Within r²SCAN, Ru at an Al site of the [1-10] Σ9 (221) symmetric tilt grain boundary in NiAl with the CsCl structure (one impurity atom per 0.74 nm²) (remark: not checked against measurements) is found to have a segregation energy at the most stable site, relative to a substitutional site in bulk NiAl (negative = favorable segregation) of -0.97 eV.